Computed values

Task: estimate the HSE06 hybrid DFT result for La2AsSe (P4/mmm).
Answer: density of electronic states g(E) within roughly 0.2 eV on either side of the Fermi level 0.312 states/eV per atom and Fermi velocity averaged over the Fermi surface 8.163 10⁵ m/s

Task: estimate the DFT (PBEsol) result for a neutral Cr-on-N antisite defect (site 1 of 2) in CrWN$_2$ (Cm, no. 8) (32 atoms per supercell, pure elements as reference).
Answer: E$_{form}$ 4.25 eV

Task: estimate the r2SCAN+D3(BJ) result for the Zr$_4$CN$_3$(110) surface (P4/mmm, no. 123) (t$_{film}$ = 11.5 Å).
Answer: density of electronic states g(E) within roughly 0.2 eV on either side of the Fermi level 0.345 states/eV per atom

Q: What does r2SCAN+D3(BJ)-ATM give for a neutral As vacancy (site 4 of 5) in B6As5Sb (Pm) (48-atom cell, from the pure elements) (remark: doubtful: it includes the strain energy of another functional's geometry)?
A: The E$_{form}$ is 5.94 eV.

Task: estimate the DFT (PBEsol) result for a (001)-oriented slab of Hf$_2$PtAu (film thickness ~13 Å, plane indexed on the ordered lattice, Ti replacing the outermost Hf atoms).
Answer: average nearest-neighbor distance 2.692 Å, geometric thickness (center to center of the outermost atoms) 10.87 Å and substituent–host nearest-neighbor distance in the film 2.561 Å

Task: estimate the DFT (PBEsol) result for the ScTaCo$_2$Bi$_2$(100) surface (Pmn2$_1$, no. 31) (t$_{film}$ = 8.6 Å).
Answer: CBM depth below vacuum 4.02 eV

Q: What does SCAN+rVV10 give for a neutral missing Pd atom in CaPdAlSi$_2$ (I$\bar{4}$m2, no. 119) (45 atoms per supercell, pure elements as reference) (remark: doubtful: it includes the strain energy of another functional's geometry)?
A: The E$_{form}$ is 2.52 eV.

Task: estimate the HSE06 hybrid DFT result for a (100)-oriented slab of Ni$_3$Ge (approximately 9 Å thick, with Pd on the outermost Ni sites).
Answer: theoretical band-gap energy 0.00 eV

Q: What does r2SCAN+rVV10 give for ordered BaCd$_{0.5}$Zn$_{0.5}$OS (P3m1, no. 156)?
A: The theoretical band-gap energy is 2.59 eV.

Task: estimate the DFT-LDA result for the (101) surface of Zr5Mo (P4/mmm) (9.5 Å film).
Answer: WF 3.60 eV

Task: estimate the DFT-LDA result for SrAg$_2$Te$_2$ (C2/c, no. 15).
Answer: theoretical band-gap energy 0.97 eV

Q: What does HSE06 hybrid DFT give for Hf2ZrPd4As4 (I-42m)?
A: The density is 8.870 g cm⁻³, the average nearest-neighbor distance is 2.596 Å, the length of lattice vector a is 6.082 Å, the cell length c is 11.88 Å and the average distance between Pd and its 7 nearest neighbours is 2.616 Å.

Q: What does r2SCAN meta-GGA give for the NiNbO$_4$(001) surface (C2/m, no. 12) (t$_{film}$ = 12.2 Å)?
A: The surface energy γ is 0.53 J m-2.

Q: What does DFT (PBEsol) give for the Sr$_4$Mg$_3$Al(110) surface (P4/mmm, no. 123) (t$_{film}$ = 8.6 Å)?
A: The surface energy γ is 0.59 J m-2.

Task: estimate the PBEsol+DMFT result for Ti$_3$Pd$_4$In$_2$ (P$\bar{3}$m1, no. 164).
Answer: largest paramagnetic-state d-shell local moment at long times 0.378 Bohr magnetons, maximum equal-time d-shell moment 1.694 Bohr magnetons and quasiparticle mass enhancement 1/Z 1.288

Task: estimate the DFT (PBEsol) result for a sheet of ZrBrCl.
Answer: CBM depth below vacuum 3.92 eV